Calculated properties

[HSE06] Rb2LiBiCl6 (Fm-3m): calculated energy gap = 4.58 eV